{"formula": "amorphous phase of In-Ga-Zn-O with 2:3:1 cation stoichiometry", "case": "Ga atom (bonded to 5 O; to 4 O without the defect; 3.72 Å from the defect) at interstitial H (charge +1; as a hydroxyl; nearest metals Ga at 2.5 Å, In at 2.7 Å, In at 2.9 Å, Zn at 3.1 Å and Ga at 3.1 Å)", "xc": "HSE06 on r²SCAN geometries", "remark": "such values missed their lab check; a learned potential made the glass", "quadrupole coupling C_Q of ⁷¹Ga [MHz]": 11.0}
{"formula": "O₂Si-back-bonded Si dangling bond near the SiO₂/Si(111) interface", "case": "1.4 Å into the amorphous SiO2 from interface 1, total charge 0, reaction: Si-H → bare Si + H in a nearby bond", "xc": "HISS", "remark": "one path at one site in one model; the same calculation in HSE06 missed its lab check", "forward barrier [eV]": 3.72}
{"formula": "cubic scandium(III) oxide", "case": "substitutional Ni on the Sc site (Ni(Sc)), on the 8a site with 6 O neighbours at a mean 2.12 Å", "xc": "r²SCAN with HSE06 band edges", "remark": "such peaks were too low in GaN; this method missed its lab check on levels", "emission peak if radiative (electron capture at charge 0) [eV]": 2.61}
{"formula": "gaseous AlOF2", "case": "name: difluorooxoaluminium", "xc": "G0W0@ωB97X-D3(BJ)//ωB97X-D3(BJ)", "remark": "not checked against measurements", "binding energy of occupied level 1 (counted from the highest, with levels of like energy grouped) [eV]": 13.1, "binding energy of occupied level 2 (counted from the highest, with levels of like energy grouped) [eV]": 13.9, "binding energy of occupied level 3 (counted from the highest, with levels of like energy grouped) [eV]": 14.2, "binding energy of occupied level 4 (counted from the highest, with levels of like energy grouped) [eV]": 15.0, "binding energy of occupied level 5 (counted from the highest, with levels of like energy grouped) [eV]": 15.3, "binding energy of occupied level 6 (counted from the highest, with levels of like energy grouped) [eV]": 15.9}
{"formula": "Si(100)-(2×1), with one F on each dimer atom", "case": "etch step (*Si)SiF3 + Br2(g) → *SiBr + SiBrF3(g) (Br2 breaking the last Si-Si back bond; once the site has reacted with 2 F2), 1.18 nm² cell", "xc": "r²SCAN+rVV10", "remark": "may include the relief of strain in an etched pit", "zero-point correction to the reaction energy (from the separated reactants to the separated products) [eV]": 0.01}
{"formula": "O vacancy near the interface of monoclinic ZrO₂ with its (001) face on amorphous SiO₂", "case": "5.9 Å into the monoclinic ZrO2 from interface 2, at a site bonded to 3 Zr", "xc": "HISS", "remark": "one site in one model; shallow levels aren't counted", "stable charge with the Fermi level at the VBM of monoclinic ZrO2 [e]": 2, "stable charge with the Fermi level at the CBM of monoclinic ZrO2 [e]": -2}
{"formula": "Co at the Σ9 (221)[1-10] symmetric tilt grain boundary in fcc Rh", "case": "substituting for Rh, 4.62 solute atoms per nm²", "xc": "LDA + Landauer transport", "remark": "the same calculation in r2SCAN missed its lab check on pure metals' clean boundaries; the functionals differ widely on the added resistance; what a magnetic solute adds depends strongly on the functional; may not be converged", "specific resistance added to the clean boundary's [fΩ m²]": 0.009, "specific resistance [fΩ m²]": 0.415, "mean electron reflection probability [%]": 48.3, "Landauer conductance per area [×10¹⁵ S/m²]": 1.162}
{"formula": "baddeleyite-type hafnium dioxide", "case": "complex of substitutional Ca on the Hf site and substitutional N on the O site (Ca(Hf)–N(O)), charge -2, spin 1/2, on the O site with 4 Hf at a mean 2.20 Å, about C1 symmetry, nucleus: O with 2 Hf at 1.96 to 2.04 Å and 1 Ca at 2.21 Å, 2.69 Å from the atom with the most spin", "xc": "PBEsol on HSE06 geometries", "isotropic ¹⁷O hyperfine coupling a [MHz]": -9.12, "axial ¹⁷O hyperfine coupling b (A∥ = a + 2b) [MHz]": -6.07, "quadrupole coupling eQVzz/h of ¹⁷O [MHz]": -0.98, "net spin on the atom (in its Voronoi cell) [electrons]": 0.037}
{"formula": "surface reaction N₂O_ads → N₂_ads + O_ads on Mo(110) with 4.5 × 10¹⁴ cm⁻² of preadsorbed N(CH₃)₂", "case": "1.12 nm² cell", "xc": "RPBE//rev-vdW-DF2", "remark": "the barrier may be far too high, as the path may not begin at the reactant's lowest pose; the barrier may be far too high, as the top wasn't joined to the reactant; no saddle, as the path falls straight to the products", "energy of the proposed path's top above the separately adsorbed products [eV]": 3.58}
{"formula": "stibnite antimony(III) sulfide", "sg": "Pnma", "case": "substitutional vanadium on the Sb site, on the 4c site with 5 S neighbours at a mean 2.70 Å", "xc": "HSE06", "remark": "a charge may not be stable; a further charge may be stable; this method missed its lab check", "highest stable charge [e]": 2, "lowest stable charge [e]": -3}
{"formula": "hydroxylated α-cristobalite SiO₂(101) (single silanols, 4.9 OH/nm²)", "case": "reaction La-O-H* + TiCl4 → La-O-TiCl3* + HCl (next cycle's ligand exchange; following O-H* + LaCp3 → O-La(C5H5)2* + CpH and then O-La(C5H5)2* + H2O → O-La(C5H5)(OH)* + CpH and then O-La(C5H5)(OH)* + H2O → O-La(OH)2* + CpH; the grafted La is bonded to two O and two OH of the surface), 1.63 nm² cell", "xc": "HSE06-D3(BJ)//r²SCAN+rVV10", "remark": "the starting surface has a lower form", "computed gap of the thin slab with its surface states (before the step) [eV]": 6.73, "highest occupied level of the slab (before the step, relative to vacuum) [eV]": -7.95, "lowest unoccupied level of the slab (before the step, relative to vacuum) [eV]": -1.23, "computed gap of the thin slab with its surface states (at the transition state) [eV]": 3.99, "computed gap of the thin slab with its surface states (after the step, with any gaseous product gone) [eV]": 5.11, "highest occupied level of the slab (after the step, with any gaseous product gone, relative to vacuum) [eV]": -8.50}
{"formula": "bare wurtzite ZnO(10-10)", "case": "surface Zn atom (bonded to 3 O, and to O of the adsorbate; level with the adsorbate-free surface's top heavy atom) beside intact adsorbed EtOH, coverage 0.75 per nm²", "xc": "PBEsol ΔSCF on r²SCAN+rVV10 geometries", "remark": "its calibration, in a metal, may not carry over", "core-level Zn 2p3/2 binding energy (from the vacuum level of the adsorbate-free surface, calibrated to one measured line) [eV]": 1026.24}
{"formula": "zinc-blende GaAs", "sg": "F-43m", "case": "Ga on As's site next to Te on As's site, charge 0, spin 1/2, about Cs symmetry, nucleus: As with 4 Ga at 2.45 to 2.46 Å, 4.1 Å from the atom with the most spin, mean of 2 alike", "xc": "PBEsol on HSE06 geometries", "quadrupole coupling eQVzz/h of ⁷⁵As [MHz]": 10.9, "net spin on the atom (in its Voronoi cell) [electrons]": 0.036}
{"formula": "cleavage of B-O in B(OH)F-OSi(OH)₃ (cluster model for borosilicate glass) by HF alongside HCl, in water", "case": "3 further explicit waters, etchant at 1 mol/L, its parts already together, associative path", "xc": "r²SCAN-D4/SMD//B3LYP-D4", "remark": "this method missed its lab check", "Gibbs energy of the reactant complex relative to the separated reactants (25 °C) [kJ/mol]": 8.5, "Gibbs energy of the first transition state relative to the separated reactants (B-F forms and H transfer, 25 °C) [kJ/mol]": 25.4, "Gibbs energy of the first intermediate relative to the separated reactants (adduct, 25 °C) [kJ/mol]": -4.6, "Gibbs energy of the second intermediate relative to the separated reactants (adduct, 25 °C) [kJ/mol]": -9.3, "Gibbs energy of the product complex relative to the separated reactants (25 °C) [kJ/mol]": -4.7}
{"formula": "missing aluminum atom near the interface of Al₀.₂₅Ga₀.₇₅N coherently grown on GaN(0001)", "case": "6.1 Å into the Al0.25Ga0.75N from interface 2, the N face, (000-1), of GaN against Al0.25Ga0.75N, at a site bonded to 4 N", "xc": "HISS", "remark": "one site in one model; a metastable level in HSE06; a broken-symmetry spin state; the same calculation in HSE06 missed its lab check", "transition level above valence band of GaN (+1/0) [eV]": 1.37}
{"formula": "amorphous In-Ga-Zn oxide (In:Ga:Zn = 1:1:4)", "case": "O atom (bonded to 2 In and 1 Ga at 1.88 to 2.24 Å), defect-free, quenched sample 5", "xc": "r²SCAN with semicore states", "remark": "such values missed their lab check; a learned potential made the glass; the sign means little, as η is near 1", "quadrupole coupling C_Q of ¹⁷O [MHz]": -3.87}
{"formula": "a-In-Ga-O (cation ratio In:Ga = 1:5)", "case": "Ga atom (bonded to 4 O; 2.69 Å from the defect) at interstitial H (charge -1; as H on metal; nearest metals In at 1.8 Å, Ga at 2.5 Å, Ga at 2.7 Å, Ga at 2.9 Å and Ga at 3.0 Å)", "xc": "r2SCAN", "remark": "such values missed their lab check; a learned potential made the glass; usually not the lowest form at this charge", "quadrupole coupling C_Q of ⁷¹Ga [MHz]": -10.0, "field-gradient asymmetry η": 0.83}
{"formula": "titanium trialuminide (TiAl₃)", "sg": "I4/mmm", "case": "one S atom captured by the Ti monovacancy, S next to 3 Ti and 9 Al, one Al atom moved from its own site to a site of Ti", "xc": "r2SCAN", "Bader charge of S [e]": -1.45, "Bader volume of S [Å³]": 20.2}
{"formula": "B-niobia", "case": "substitutional Se on the O site (Se(O)), on the 8f site with 2 Nb neighbours at a mean 1.94 Å", "xc": "DD-RSH-CAM", "remark": "a further charge may be stable", "highest stable charge [e]": 6, "lowest stable charge [e]": 0.00}
{"formula": "4H-carborundum", "sg": "P6₃mc", "case": "substitutional Pd on the Si site (Pd(Si)), 4H polytype, charge -1, spin 3/2, on the hexagonal site of Si, about C3v symmetry, nucleus: C with 3 Si at 1.84 Å and 1 Pd at 2.08 Å, 2.08 Å from the atom with the most spin, mean of 3 alike", "xc": "r²SCAN on HSE06 geometries", "remark": "in a test radical the isotropic part was over 25% off the all-electron value", "isotropic ¹³C hyperfine coupling a [MHz]": 18.7, "axial ¹³C hyperfine coupling b (A∥ = a + 2b) [MHz]": 8.68}
{"formula": "(Li, Si) co-doped layered hexagonal AlN with 2.08% Li and 4.17% Si on the cation sites, layers held flat", "case": "stress-free, one quasi-random Al45Si2LiN48 cell", "xc": "r2SCAN", "remark": "not checked against measurements", "lattice constant a [Å]": 3.287, "lattice constant c [Å]": 4.137}
{"formula": "gas-phase addition MoO2Cl2 + SiCl(CH3)3 → MoO(Si(CH3)3(O))Cl3", "xc": "r²SCAN-D4//ωB97X-D3(BJ)", "remark": "not checked against measurements", "reaction enthalpy at 298 K [kJ/mol]": -35.0}
{"formula": "ordered Mg₀.₁₂₅Zn₀.₈₇₅Se", "sg": "F-43m", "case": "substitutional As on the Mg site (As(Mg)), an ordered alloy", "xc": "G₀W₀@r²SCAN + r²SCAN relaxation energies", "remark": "a charge may not be stable; the host's gap may be too narrow; not converged with the cell's size; not checked against measurements", "transition level above valence band (+2/+1) [eV]": 0.48}
{"formula": "surface reaction Ir(acac)(CO)₂* → Ir(CH₃C(O)CC(CH₃)O)(CO)₂* + H* on the Ir(211) surface carrying 4.4 preadsorbed Al per square nanometre", "case": "1.82 nm² cell, acac: acetylacetonate", "xc": "optB88-vdW//rev-vdW-DF2", "remark": "the same calculation in rev-vdW-DF2 missed its lab check on clean surfaces' barriers; only an estimate, as no saddle converged", "energy of the transition state relative to the gas-phase reactant [eV]": -3.66, "energy of the transition state less that on the clean surface, both relative to the gas [eV]": -0.54}
{"formula": "HN(CH₃)₂(a) → N(CH₃)₂(a) + H(a) on Ti₅Si₃(0001)-Si/Ti", "xc": "harmonic transition-state theory on r²SCAN+rVV10//rev-vdW-DF2", "remark": "the same calculation in rev-vdW-DF2 missed its lab check on barriers; run without spin, with rev-vdW-DF2's change with spin added; the program warned about an electronic state", "log10 of the forward rate constant in s⁻¹ (200 °C)": 6.8, "log10 of the forward rate constant in s⁻¹ (300 °C)": 7.9, "log10 of the forward rate constant in s⁻¹ (400 °C)": 8.7, "log10 of the backward rate constant in s⁻¹ (300 °C, per site at unit coverages)": -7.7, "log10 of the reaction probability per collision from the gas (300 °C)": 0.0}
{"formula": "monoclinic zirconium oxide", "sg": "P2₁/c", "case": "complex of substitutional C on the O site and substitutional Mg on the Zr site (C(O)–Mg(Zr)), charge 0, spin 1, on the O site with 3 Zr at a mean 2.09 Å, about C1 symmetry, nucleus: O with 1 C at 1.32 Å, 1 Mg at 2.16 Å and 2 Zr at 2.21 to 2.75 Å, 1.32 Å from the atom with the most spin", "xc": "r²SCAN on HSE06 geometries", "remark": "in a test radical the isotropic part was over 25% off the all-electron value", "isotropic ¹⁷O hyperfine coupling a [MHz]": -24.1, "axial ¹⁷O hyperfine coupling b (A∥ = a + 2b) [MHz]": 11.8}
{"formula": "decomposition of SiH₂Cl₂* into SiHCl₂* and H* over Si-terminated C54 TiSi₂(111) with C₆H₆ preadsorbed at 1.7 × 10¹⁴ cm⁻²", "case": "1.82 nm² cell", "xc": "harmonic transition-state theory on optB88-vdW//rev-vdW-DF2", "remark": "the same calculation in rev-vdW-DF2 missed its lab check on clean surfaces' barriers", "log10 of the backward rate constant in s⁻¹ (300 °C, per site at unit coverages)": 7.8, "log10 of the reaction probability per collision from the gas (300 °C, if the layer doesn't block it)": 0.0}
{"formula": "Ge-doped ZnO (P63mc, 2.08% of Zn sites substituted, 8.8×10²⁰ cm⁻³)", "case": "periodic array of neutral dopants, at the undoped r2SCAN lattice, site symmetry 3m", "xc": "r2SCAN", "remark": "not checked against measurements", "mean linear lattice strain if the cell were freed [%]": 0.208}
{"formula": "In3AlAs4", "sg": "P-43m", "case": "Pd on In's site, an ordered alloy, in the growth that favours it most, with chemical potentials relative to the elements of -0.78 eV for Pd and -0.57 eV for In", "xc": "r²SCAN+rVV10 with HSE06 band edges", "remark": "not converged with the cell's size; not checked against measurements", "formation energy with Fermi level at valence band top (charge +2) [eV]": 2.23}
{"formula": "polar orthorhombic (Pca21) Hf0.5Zr0.5O2 with La on 6.25% of the cation sites and W on 3.12% of the cation sites", "case": "stress-free, one quasi-random Zr15Hf14La2WO64 cell, uniform polarization reversal with the polar and spacer layers swapping roles", "xc": "r²SCAN+rVV10", "volume per cation site (at the transition state) [Å³]": 34.36, "computed band gap (at the transition state) [eV]": 3.13}
{"formula": "aqueous cleavage of the Sn-O bond of Sn(OH)3-OGa(OH)2(H2O) (a cluster model of an oxide of In, Ga, Zn or Sn, such as IGZO or ITO) by acid hydrolysis with H3O⁺", "case": "3 further explicit waters, etchant at 1 mol/L, hydrolysis", "xc": "B3LYP-D4/C-PCM", "remark": "this method missed its lab check; the metal has fewer neighbors than in many solids, so may react far more easily than its film; the metal may hold too few waters; ωB97M-V's barriers on metals are below measured ones; forms with a further bridge, which can be much lower, were left out", "Gibbs energy rise at 25 °C (between the two points that set ωB97M-V's barrier) [kJ/mol]": 45.3}
{"formula": "vanadium mononitride (VN)", "sg": "P-6m2", "case": "substitutional Sc on the vanadium site (Sc(V))", "xc": "PBEsol on r²SCAN geometries", "remark": "not checked against measurements", "solution energy (against bulk Sc and bulk V) [eV]": 1.21}